DFT (LDA) run on orthorhombic ordered Si0.5Ge0.5 (Ama2), shear strain of +1.5% between the [001] and [010] directions finished: lowest optical phonon at the zone centre (negative if imaginary) = 71.74 cm⁻¹
DFT-PBEsol run on hexagonal ScAl3C3 (P63/mmc), uniaxial strain ε = -1% along [0001] finished: lowest optical phonon at the zone centre (negative if imaginary) = 64.25 cm⁻¹